{"compound": "PtAl₂ (platinum dialuminide)", "space_group": "Fm3̄m", "system": "fluorite-type structure, in tension along [110], other stresses relaxed", "method": "DFT-r2SCAN", "length of the most stretched Pt–Al bond at 12.5% tensile strain [angstrom]": 2.709, "length of the most stretched Pt–Al bond at 15% tensile strain [angstrom]": 2.750, "length of the most stretched Pt–Al bond at 17.5% tensile strain [angstrom]": 2.794}